First-principles data

gaseous CHCl2I, name: dichloroiodomethane by B2GP-PLYP-D3(BJ)//ωB97X-D3(BJ) (remark: not checked against measurements; not a one-electron transition, so may not be a spectrum's first strong band) -> vertical detachment energy of the anion (weakly bound fragments) 3.35 eV
gaseous CrO2(NH2)2, name: diamidodioxochromium by ωB97M-V//ωB97X-D3(BJ) (remark: not checked against measurements; unsure, as CCSD(T) disagrees; the double hybrid and the other functionals disagree) -> vertical detachment energy of the anion 3.26 eV